Cu2Hf2Si2AsP (space group #99)
functional: AM05
DOS near E_F (about ±0.2 eV): 0.167 states/eV per atom